compound; system; theory; remark; result
amorphous HfO₂ with 6.7 OH/nm²; "reaction O-H* + Hf(NEtMe)4 → O-Hf(NEtMe)3* + HNEtMe (Hf(NEtMe)4 = tetrakis(ethylmethylamido)hafnium) at a full inhibitor layer of ethanol (bound by EtOH + OH* → C2H5O* + H2O; 5.9 per nm²), less one molecule per cell,, 1.19 nm² cell"; HSE06-D3(BJ)//r2SCAN+rVV10; "not checked against measurements; crowded by its periodic images; one patch of a glass that a learned potential made"; activation barrier relative to the adsorbed state 2.36 eV
bare TiN(100) slab; "reaction C2H5S* → C2H4 + SH* at a full inhibitor layer of diethyl disulfide (bound by Et2S2 → 2 C2H5S*; 2.8 per nm²), 1.78 nm² cell"; optB88-vdW//r2SCAN+rVV10; "r2SCAN+rVV10 missed its lab check on layers' densities and losses; a lower path may exist"; activation energy barrier 2.01 eV